DFT results

## NbN (P-62m, #189), partner: Zn(0001)
r2SCAN+rVV10 results
work of adhesion to Zn(0001) (r2SCAN+rVV10): 2.10 J m⁻²
adhesion-to-cohesion ratio for contact with zinc (0001) at the r²SCAN-rVV10 level: 1.76

## Zr2W3Re (R-3m), partner: Zn(0001), face: (1 0 1)
r2SCAN+rVV10 results
work of adhesion to Zn(0001) (r2SCAN+rVV10): 3.83 J m⁻²
adhesion-to-cohesion ratio for contact with zinc (0001) at the r²SCAN-rVV10 level: 3.22

## Zr2Si (I4/mcm, #140), partner: Zn(0001)
r2SCAN+rVV10 results
work of adhesion to Zn(0001) (r2SCAN+rVV10): 3.33 J m⁻²
adhesion-to-cohesion ratio for contact with zinc (0001) at the r²SCAN-rVV10 level: 2.79

## ZrTaSi (Fmmm, #69), partner: Zn(0001)
r2SCAN+rVV10 results
work of adhesion to Zn(0001) (r2SCAN+rVV10): 3.86 J m⁻²
adhesion-to-cohesion ratio for contact with zinc (0001) at the r²SCAN-rVV10 level: 3.24